Formula  Space group  System  Functional  Remark  Result
AsMn<sub>3</sub>Sn  P-4m2, no. 115  -  r2SCAN meta-GGA  -  electronic density of states near the Fermi level (within about 0.4 eV) 0.439 states/eV per atom; maximum phonon frequency at Γ (simulation cell) 294.4 cm^-1; maximum site-projected spin moment 4.246 Bohr magnetons
Sn3PbGe2Si2  C2  -  r2SCAN meta-GGA  -  electronic density of states near the Fermi level (within about 0.4 eV) 0.072 states/eV per atom; mixing enthalpy with respect to I212121 Sn<sub>2</sub>GeSi and I212121 Pb<sub>2</sub>GeSi 1.783 meV/atom
AuBr<sub>3</sub>ClRb<sub>2</sub>  Amm2, no. 38  -  AM05  -  electronic density of states near the Fermi level (within about 0.4 eV) 0.332 states/eV per atom
ScVO2Br2  Pmm2  -  DFT-LDA  -  electronic density of states near the Fermi level (within about 0.4 eV) 0.478 states/eV per atom; spin polarization P close to the Fermi level 99.98 %; maximum site-projected spin moment 2.108 Bohr magnetons
Au<sub>2</sub>Si<sub>3</sub>Sr<sub>2</sub>Zn<sub>3</sub>  C2, no. 5  -  r2SCAN meta-GGA  -  electronic density of states near the Fermi level (within about 0.4 eV) 0.333 states/eV per atom; maximum phonon frequency at Γ (simulation cell) 270.1 cm^-1
As<sub>2</sub>La<sub>3</sub>Sb  Immm, no. 71  -  r2SCAN+SOC  -  electronic density of states near the Fermi level (within about 0.4 eV) 0.111 states/eV per atom
C<sub>2</sub>TaTiV  C2, no. 5  -  optB88-vdW  -  electronic density of states near the Fermi level (within about 0.4 eV) 0.511 states/eV per atom
MgMo<sub>2</sub>O<sub>4</sub>  Fd-3m, no. 227  at a pressure of 3 GPa  r2SCAN meta-GGA  -  electronic density of states near the Fermi level (within about 0.4 eV) 0.462 states/eV per atom
Sc8In2AlGa  Imm2  -  MS-PBEl  -  electronic density of states near the Fermi level (within about 0.4 eV) 1.097 states/eV per atom
Au<sub>8</sub>NiPt  P4/m, no. 83  -  r2SCAN meta-GGA  doubtful: the average over energy may be far from the value at the Fermi level itself, and can even change the other way  electronic density of states near the Fermi level (within about 0.4 eV) 0.563 states/eV per atom
B6Si  R-3m  -  SCAN  -  electronic density of states near the Fermi level (within about 0.4 eV) 0.101 states/eV per atom
GeSi<sub>3</sub>Ti<sub>2</sub>  P4/mmm, no. 123  fixed W<sub>2</sub>GeSi<sub>3</sub> cell  r2SCAN meta-GGA  -  electronic density of states near the Fermi level (within about 0.4 eV) 0.778 states/eV per atom